DFT results

Crystal & System & Method & Remark & Result \\
\hline
SiH(CH$_{3}$)$_{3}$* dissociation to Si(CH$_{3}$)$_{3}$* and H* on the Mo(110) surface at a Cp precoverage of 2.3 nm⁻² & supercell area of 1.75 nm² & harmonic transition-state theory on rev-vdW-DF2 & this method missed its lab check on clean surfaces' barriers; any barrier to entering the layer is left out; may be too fast, as any rise to the separated fragments isn't counted & log10 of the reactive sticking coefficient at 300 °C, neglecting site blocking by the layer -0.1 \\
the reaction Ru(cymene)(chd)* → Ru(cymene)* + chd* on Ru(0001) precovered with 5.7 CO per nm² & 1.59 nm² cell, chd: 1,3-cyclohexadiene, cymene: p-cymene & harmonic transition-state theory on rev-vdW-DF2 & this method missed its lab check on clean surfaces' barriers; the barrier may be too high, as the path starts above the reactants' lowest state; the path may rise further; any barrier to entering the layer is left out; only an estimate, as no saddle converged; may be too fast, as any rise to the separated fragments isn't counted & log10 of the reactive sticking coefficient at 300 °C, neglecting site blocking by the layer -1.2 \\
the reaction SiF3N(CH3)2* → SiF2N(CH3)2* + F* on Si-terminated MnP-type RhSi(011) (axes b < a < c) & - & harmonic transition-state theory on optB88-vdW//rev-vdW-DF2 & the same calculation in rev-vdW-DF2 missed its lab check on barriers; the saddle is mainly another motion than the bond's breaking & log10 of the reactive uptake coefficient per gas-surface collision at T = 300 °C -0.4 \\
the reaction Ru(C6H6)(chd)* → Ru(cyclo[CCHCHCHCHCH])(chd)* + H* on Al-terminated RuAl(100) precovered with 16.1 H per nm² & 1.61 nm² cell, chd: 1,3-cyclohexadiene & harmonic transition-state theory on optB88-vdW//rev-vdW-DF2 & the same calculation in rev-vdW-DF2 missed its lab check on clean surfaces' barriers; the barrier may be too high, as the path starts above the reactants' lowest state; any barrier to entering the layer is left out; may be too fast, as any rise to the separated fragments isn't counted & log10 of the reactive sticking coefficient at 300 °C, neglecting site blocking by the layer -0.6 \\
the reaction Ti(CH3)Cl3* → Ti(CH2)Cl3* + H* on Al-terminated Al3Ti(110) precovered with 5.7 C2H5 per nm² & 1.4 nm² cell & harmonic transition-state theory on RPBE//rev-vdW-DF2 & the layer rearranges into a higher form than its reference, and a lower one may exist; a lower path may have been missed; may be too fast, as any rise to the separated fragments isn't counted & log10 of the reactive sticking coefficient at 300 °C, neglecting site blocking by the layer -35.0 \\
surface reaction Rh(acac)3(ads) → Rh(acac)2(ads) + acac(ads) on Rh(111) at an initial Al coverage of 11.4 nm⁻² & 1.57 nm² cell, acac: acetylacetonate & harmonic transition-state theory on RPBE//rev-vdW-DF2 & the layer has a lower arrangement that the search missed; the barrier may be far too high, as the path may not begin at the reactant's lowest pose; the search may have missed a lower arrangement of the layer; the path may rise further; only an estimate, as no saddle converged; may be too fast, as any rise to the separated fragments isn't counted; further bonds break past the saddle & log10 of the reactive uptake coefficient per gas-surface collision at T = 300 °C -13.2 \\
H abstraction from the hfac ligand, Ir(hfac)(CO)$_{2}$* → Ir(CF$_{3}$C(O)CC(CF$_{3}$)O)(CO)$_{2}$* + H*, on B-covered Ir(111) (23.0 nm⁻²) & 1.61 nm² cell, hfac: hexafluoroacetylacetonate & harmonic transition-state theory on RPBE//rev-vdW-DF2 & the layer has a lower arrangement that the search missed; the surface itself rearranges; the layer rearranges into a higher form than its reference, and a lower one may exist; the search may have missed a lower arrangement of the layer; may be too fast, as any rise to the separated fragments isn't counted & log10 of the reactive uptake coefficient per gas-surface collision at T = 300 °C -16.0 \\
Ni(N,N'-diisopropylacetamidinate)2* → Ni(CH$_{3}$CH(CH$_{3}$)NC(CH$_{3}$)NC(CH$_{3}$)CH$_{3}$)(N,N'-diisopropylacetamidinate)* + H* on Al/Ni-terminated NiAl(110) precovered with 2.4 CH$_{3}$ per nm² & 1.64 nm² cell, iPr-amd: N,N'-diisopropylacetamidinate & harmonic transition-state theory on r2SCAN+rVV10//rev-vdW-DF2 & the same calculation in rev-vdW-DF2 missed its lab check on clean surfaces' barriers; the barrier may be far too high, as the path may not begin at the reactant's lowest pose; the surface itself rearranges; any barrier to entering the layer is left out; may be too fast, as any rise to the separated fragments isn't counted & log10 of the reactive sticking coefficient at 300 °C, neglecting site blocking by the layer 0.0 \\
the reaction Si3H8* → SiH3SiH2* + SiH3* on Si-terminated tetragonal MoSi2(112) precovered with 6.5 Br per nm² & 1.24 nm² cell & harmonic transition-state theory on RPBE//rev-vdW-DF2 & the layer has a lower arrangement that the search missed; the barrier may be too high, as the path starts above the reactants' lowest state; the surface itself rearranges; the layer rearranges into a higher form than its reference, and a lower one may exist & log10 of the reactive sticking coefficient at 300 °C, neglecting site blocking by the layer -35.1 \\
the reaction SiHCl3* → SiHCl2* + Cl* on Si-terminated NbSi2(10-12) precovered with 3.9 N(CH3)2 per nm² & 1.53 nm² cell & harmonic transition-state theory on RPBE//rev-vdW-DF2 & the barrier may be too low, as DFT didn't follow the whole path & log10 of the reactive sticking coefficient at 300 °C, neglecting site blocking by the layer -23.2 \\
reaction Cu(hfac)2* → Cu(hfac)* + hfac* on Al-terminated θ-CuAl2(001) precovered with 10.9 H per nm² & 1.83 nm² cell, hfac: hexafluoroacetylacetonate & harmonic transition-state theory on rev-vdW-DF2 & this method missed its lab check on clean surfaces' barriers; the saddle has no imaginary mode on a rigid slab; the surface itself rearranges; the layer rearranges into a higher form than its reference, and a lower one may exist; may be too fast, as any rise to the separated fragments isn't counted & log10 of the reactive sticking coefficient at 300 °C, neglecting site blocking by the layer 0.0 \\
reaction CoCp(CO)2* → Co(cyclo[CCHCHCHCH])(CO)2* + H* on Si-terminated CoSi2(111) precovered with 2.0 (Cp) per nm² & supercell area of 1.49 nm² & harmonic transition-state theory on RPBE//rev-vdW-DF2 & the layer rearranges into a higher form than its reference, and a lower one may exist; the search may have missed a lower arrangement of the layer; may be too fast, as any rise to the separated fragments isn't counted & log10 of the reactive sticking coefficient at 300 °C, neglecting site blocking by the layer -19.0 \\
Si$_{2}$Cl$_{6}$* dissociation into SiCl$_{2}$SiCl$_{3}$* and Cl* on Si-terminated Mo$_{3}$Si(110) with 5.2 preadsorbed I atoms per nm² & supercell area of 1.35 nm² & harmonic transition-state theory on RPBE//rev-vdW-DF2 & a lower path may have been missed; only an estimate, as no saddle converged; may be too fast, as any rise to the separated fragments isn't counted & log10 of the reactive sticking coefficient at 300 °C, neglecting site blocking by the layer -24.5 \\
reaction CoCp(CO)2* → Co(cyclo[CCHCHCHCH])(CO)2* + H* on Co/Si-terminated CoSi(100) precovered with 5.1 I per nm² & supercell area of 1.56 nm² & harmonic transition-state theory on RPBE//rev-vdW-DF2 & the barrier may be too high, as the path starts above the reactants' lowest state; may be too fast, as any rise to the separated fragments isn't counted & log10 of the reactive sticking coefficient at 300 °C, neglecting site blocking by the layer -30.9 \\
reaction Al(CH3CH(CH2)CH3)3* → Al(CH3CH(CH2)CH3)2* + CH3CH(CH2)CH3* on Al/Sc-terminated Al3Sc(111) precovered with 2.0 (MeCp) per nm² & supercell area of 2.03 nm² & harmonic transition-state theory on optB88-vdW//rev-vdW-DF2 & the same calculation in rev-vdW-DF2 missed its lab check on clean surfaces' barriers; the surface itself rearranges; any barrier to entering the layer is left out; may be too fast, as any rise to the separated fragments isn't counted & log10 of the reactive sticking coefficient at 300 °C, neglecting site blocking by the layer 0.0 \\
SiH$_{2}$Cl$_{2}$* scission to SiH$_{2}$Cl* + Cl* on Si-terminated TaSi$_{2}$ (10$\bar{1}$2) precovered by 9.2 Cl nm⁻² & supercell area of 1.53 nm² & harmonic transition-state theory on rev-vdW-DF2 & this method missed its lab check on clean surfaces' barriers; the layer has a lower arrangement that the search missed; the surface itself rearranges; counts from the reactant's rearranged layer; the top may be too high, as its layer is in a higher form than the reactant's; may include a further rebuilding of the surface; the layer is metastable; only an estimate, as no saddle converged & log10 of the reactive sticking coefficient at 300 °C, neglecting site blocking by the layer -26.8 \\